DFT results

Formula, Space group, Theory, Mean atomic volume [Å3/atom]
ThCoB₄, "P4/mmm, no. 123", DFT-r2SCAN, 10.5